First-principles data

Crystal  Symmetry  observed  Theory  Result
Ba3Mg7Sn4  C2/m, #12  -  DFT (r2SCAN)  plasma frequency 2.01 eV; rms Fermi velocity 3.74 ×10⁵ m/s; resistivity times mean free path 49.4 ×10⁻¹⁶ Ω m²; lowest plasma frequency 1.52 eV; highest plasma frequency 2.38 eV; resistivity times mean free path along best axis 38.4 ×10⁻¹⁶ Ω m²
ZrFeRu2C  P4/mmm  -  DFT (r2SCAN)  plasma frequency 3.53 eV; rms Fermi velocity 5.12 ×10⁵ m/s; resistivity times mean free path 20.9 ×10⁻¹⁶ Ω m²; lowest plasma frequency 2.95 eV; highest plasma frequency 4.46 eV; resistivity times mean free path along best axis 13.6 ×10⁻¹⁶ Ω m²
KC8  Fddd  plasma energy 5.8 eV (unscreened, graphite intercalation compound, EELS)  DFT (r2SCAN)  plasma frequency 4.17 eV; rms Fermi velocity 6.33 ×10⁵ m/s; resistivity times mean free path 20.0 ×10⁻¹⁶ Ω m²; lowest plasma frequency 0.96 eV; highest plasma frequency 5.07 eV; resistivity times mean free path along best axis 13.9 ×10⁻¹⁶ Ω m²
LiBaPu2N4  Cmcm, #63  -  DFT (r2SCAN)  plasma frequency 0.71 eV; rms Fermi velocity 1.41 ×10⁵ m/s; resistivity times mean free path 151 ×10⁻¹⁶ Ω m²; lowest plasma frequency 0.66 eV; highest plasma frequency 0.74 eV; resistivity times mean free path along best axis 130 ×10⁻¹⁶ Ω m²
TiRh6Ir  Fm-3m  -  DFT (r2SCAN)  plasma frequency 7.27 eV; rms Fermi velocity 5.91 ×10⁵ m/s; resistivity times mean free path 5.84 ×10⁻¹⁶ Ω m²
CoCu3Be4  P4/mmm, #123  -  DFT (r2SCAN)  plasma frequency 6.42 eV; rms Fermi velocity 8.00 ×10⁵ m/s; resistivity times mean free path 9.88 ×10⁻¹⁶ Ω m²; lowest plasma frequency 5.09 eV; highest plasma frequency 7.00 eV; resistivity times mean free path along best axis 8.32 ×10⁻¹⁶ Ω m²
Mg5Ga2Sn  I4/mcm, #140  -  DFT (r2SCAN)  plasma frequency 4.78 eV; rms Fermi velocity 6.94 ×10⁵ m/s; resistivity times mean free path 16.6 ×10⁻¹⁶ Ω m²; lowest plasma frequency 4.65 eV; highest plasma frequency 5.02 eV; resistivity times mean free path along best axis 16.3 ×10⁻¹⁶ Ω m²
Nb2PdAl3  P63/mmc, #194  -  DFT (r2SCAN)  plasma frequency 2.80 eV; rms Fermi velocity 4.45 ×10⁵ m/s; resistivity times mean free path 29.8 ×10⁻¹⁶ Ω m²; lowest plasma frequency 2.10 eV; highest plasma frequency 3.83 eV; resistivity times mean free path along best axis 16.9 ×10⁻¹⁶ Ω m²
La4Mg  R-3m, #166  -  DFT (r2SCAN)  plasma frequency 3.14 eV; rms Fermi velocity 2.92 ×10⁵ m/s; resistivity times mean free path 16.3 ×10⁻¹⁶ Ω m²; lowest plasma frequency 3.06 eV; highest plasma frequency 3.30 eV; resistivity times mean free path along best axis 15.8 ×10⁻¹⁶ Ω m²
SrNiRh  Imma, #74  -  DFT (r2SCAN)  plasma frequency 3.06 eV; rms Fermi velocity 3.28 ×10⁵ m/s; resistivity times mean free path 19.2 ×10⁻¹⁶ Ω m²; lowest plasma frequency 2.36 eV; highest plasma frequency 3.91 eV; resistivity times mean free path along best axis 13.7 ×10⁻¹⁶ Ω m²
Ti2AuAl3  R-3m  -  DFT (r2SCAN)  plasma frequency 3.66 eV; rms Fermi velocity 3.40 ×10⁵ m/s; resistivity times mean free path 14.0 ×10⁻¹⁶ Ω m²; lowest plasma frequency 3.55 eV; highest plasma frequency 3.88 eV; resistivity times mean free path along best axis 12.4 ×10⁻¹⁶ Ω m²
ScZr2Fe4Ge4  Immm, #71  -  DFT (r2SCAN)  plasma frequency 1.65 eV; rms Fermi velocity 1.87 ×10⁵ m/s; resistivity times mean free path 36.5 ×10⁻¹⁶ Ω m²; lowest plasma frequency 1.37 eV; highest plasma frequency 1.94 eV; resistivity times mean free path along best axis 28.8 ×10⁻¹⁶ Ω m²